At the ωB97M-V/SMD//B3LYP-D4 with no outer waters level, the aqueous conversion of [FeCl2(H2O)4] (octahedral, quintet) to [FeCl2(H2O)2] (tetrahedral, quintet) (balanced by liquid water) (remark: not checked against measurements) shows a standard Gibbs energy change at 25 °C of -4.5 kJ mol⁻¹.